Simulation summary

Within PBE, a neutral Ba vacancy in BaTiO3 (Pm) (30-atom cell, from the pure elements) is found to have a ΔE$_{f}$ of 8.57 eV. A neutral Ga-on-As antisite (site 2 of 2) in trigonal Ga$_{3}$AlP$_{2}$As$_{2}$ (P3m1, trigonal) (32-atom supercell, referenced to the pure elements) was studied in PBEsol (remark: doubtful), where its ΔE$_{f}$ equals 1.57 eV. Within LDA, a neutral B vacancy in hexagonal NaPt$_{3}$B (P6/mmm, hexagonal) (30-atom supercell, referenced to the pure elements) (remark: doubtful: it includes the strain energy of another functional's geometry) is found to have a ΔE$_{f}$ of 2.33 eV. A neutral B-on-P antisite in hexagonal AlBNP (P-6m2, hexagonal) (48-atom supercell, +1.5% in-plane biaxial strain, (0001)-oriented in the ordered crystal's frame, pure-element reservoirs) was studied in PBE+D3(BJ), where its ΔE$_{f}$ equals 2.34 eV. A neutral Fe vacancy in MnFePd6 (Fm-3m) (32-atom cell, from the pure elements) was studied in rVV10, where its ΔE$_{f}$ equals 1.51 eV. Within r2SCAN, a neutral Cr-on-Mo antisite (site 1 of 2) in hexagonal Mo$_{3}$CrN$_{4}$ (P-6m2, hexagonal) (32-atom supercell, referenced to the pure elements) (remark: doubtful) is found to have a ΔE$_{f}$ of 0.23 eV. Within PET-OMat-S (machine-learned potential), a neutral In vacancy (site 2 of 2) in trigonal InGa$_{2}$Se$_{3}$ (P3m1, trigonal) (36-atom supercell, referenced to the pure elements) (remark: doubtful: it includes the strain energy of another functional's geometry) is found to have a ΔE$_{f}$ of 1.74 eV. A neutral Sc vacancy (5-fold site) in Sc4Y2O9 (R3) (60-atom cell, from the pure elements) was studied in r²SCAN+D3(BJ) (remark: doubtful: it includes the strain energy of another functional's geometry), where its ΔE$_{f}$ equals 12.32 eV. Within PET-OMat-S (machine-learned potential), a neutral Si vacancy (site 2 of 5) in SnSi7 (Cmm2) (24-atom cell, Sn-rich) is found to have a ΔE$_{f}$ of 2.28 eV. A neutral O vacancy (next to 2 Ir and 1 Ti) in TiIrO4 (Cmmm) (24-atom cell, from the pure elements) was studied in MACE-MPA-0 (machine-learned potential), where its ΔE$_{f}$ equals 3.39 eV. Within PBE, a neutral Sb vacancy (site 5 of 7) in monoclinic Ga$_{4}$Al$_{3}$Sb$_{7}$ (Cm, monoclinic) (42-atom supercell, referenced to the pure elements) (remark: doubtful: it includes the strain energy of another functional's geometry) is found to have a ΔE$_{f}$ of 2.15 eV. A neutral In vacancy (11-fold site) in hexagonal In$_{2}$Bi (P6$_{3}$/mmc, hexagonal) (In-rich environment, 36 atoms per supercell) was studied in PBE (remark: doubtful: it includes the strain energy of another functional's geometry), where its ΔE$_{f}$ equals 0.14 eV. Within r2SCAN, a neutral Zr vacancy in Zr2Ir (I4/mcm) (24-atom cell, Zr-rich) is found to have a ΔE$_{f}$ of 2.97 eV. Within PET-OMat-S (machine-learned potential), a neutral Ta self-interstitial in monoclinic Hf$_{3}$TaTi$_{4}$Si$_{8}$ (Pm, monoclinic) (32-atom supercell, referenced to the pure elements) is found to have a ΔE$_{f}$ of 5.04 eV. Within LDA, a neutral Ta vacancy in TaNbS3Se (P3m1) (24-atom cell, from the pure elements) (remark: doubtful: it includes the strain energy of another functional's geometry) is found to have a ΔE$_{f}$ of 4.41 eV. Within r2SCAN, neutral Li in an interstitial position in tetragonal CdInGaSe$_{4}$ (I-4, tetragonal) (35-atom supercell, referenced to the pure elements) is found to have a ΔE$_{f}$ of -0.79 eV. A neutral O interstitial in PdNb2O3S3 (Cm) (27-atom cell, from the pure elements) was studied in TPSS (remark: doubtful: it includes the strain energy of another functional's geometry), where its ΔE$_{f}$ equals -0.41 eV. A neutral H interstitial in In2GaAlO6 (R3) (40-atom cell, from the pure elements) was studied in MACE-MPA-0 (machine-learned potential), where its ΔE$_{f}$ equals 0.37 eV. Within PET-OMAD-S (machine-learned potential), neutral B in an interstitial position in trigonal Ni$_{2}$In$_{3}$ (P-3m1, trigonal) (In-rich environment, 30 atoms per supercell) is found to have a ΔE$_{f}$ of 2.81 eV. Within PBE, a neutral Si vacancy (next to 2 Hf, 9 Si, 2 Ti and 1 W) in orthorhombic Hf$_{2}$TiWSi$_{8}$ (C222, orthorhombic) (24-atom supercell, referenced to the pure elements) is found to have a ΔE$_{f}$ of 1.49 eV. A neutral S vacancy (next to 6 Pb) in trigonal Pb$_{2}$CdS$_{2}$Se (P3m1, trigonal) (24-atom supercell, referenced to the pure elements) was studied in PBE (remark: doubtful: it includes the strain energy of another functional's geometry), where its ΔE$_{f}$ equals 1.89 eV. Within PBE, a neutral N vacancy in cubic Al$_{3}$InN$_{4}$ (P-43m, cubic) (32-atom supercell, referenced to the pure elements) is found to have a ΔE$_{f}$ of 4.01 eV. Within PBE+D3(BJ), a neutral Se vacancy (next to 2 Mo and 1 W) in WMo3Se3Te5 (Pm) (24-atom cell, from the pure elements) is found to have a ΔE$_{f}$ of 2.56 eV. Within PBE, a neutral Y vacancy in YNi2B2C (I4/mmm) (30-atom cell, from the pure elements) is found to have a ΔE$_{f}$ of 4.36 eV.